First-principles data

r2SCAN+rVV10 predicts that Fe5S8 [P2] has a cell volume per atom of 16.6 Å^3/atom. DFT (r2SCAN) gives the (111) surface plane of Ta3W intermetallic [#123] a work function Φ of 4.45 eV. DFT (PBEsol) predicts that the (0001) surface plane of copper magnesium molybdenum nitride (CuMg4Mo6N12) [#149] has an E_surf of 1.49 J m⁻². r2SCAN+U gives sodium iron iridium oxide (Na2FeIrO6) [#148] (remark: the magnetic order is undecided) a maximum atomic magnetic moment μ_max of 3.93 μB, a spontaneous magnetization of 0.32 T, an absolute value of the spin polarization at E_F of 100 % and an energetic preference for ferromagnetism over the lowest-lying alternative ordering of 2 meV per magnetic atom. r2SCAN+D4 predicts that the (100) surface plane of TeS2 [#5] has an IP of 5.60 eV. DFT (r2SCAN) gives La2NbO5 [P4/m] (remark: the magnetic order is undecided) a maximum atomic magnetic moment μ_max of 0.27 μB, a spontaneous magnetization of 0.02 T, an absolute value of the spin polarization at E_F of 78 % and an energetic preference for ferromagnetism over the lowest-lying alternative ordering of -3 meV per magnetic atom. DFT (r2SCAN) gives cobalt copper germanide (Co2CuGe3) [#14] a cell volume per atom of 13.8 Å^3/atom. DFT (r2SCAN) predicts that the (1-12) surface of Be4Ni3Al5O16 [P-1] has an E_surf of 1.62 J m⁻². r2SCAN+U predicts that calcium silver vanadium oxide (CaAg2VO4) [#2] has a cell volume per atom of 14.3 Å^3/atom. DFT (r2SCAN) gives the (102) surface plane of MnFePd2 intermetallic [#123] a work function Φ of 4.59 eV. r2SCAN+rVV10 gives Rb2Sr2Au3Bi intermetallic [#166] a formation enthalpy of -0.59 eV per atom. r2SCAN+rVV10 predicts that RhO(CO2)2 [#194] has a density of 2.65 g/cm^3, an energy relative to competing phases of 368 meV atom⁻¹, a cohesive energy per atom of 5.30 eV per atom and a D(E_F) of 0.15 per eV per atom.